Simulation summary

formula & space group & theory & softest optical mode frequency at q = 0 (negative if unstable) [cm⁻¹] \\
\hline
GeBi2Sb2S7 & P-3m1, #164 & r2SCAN+rVV10 & -69.69 \\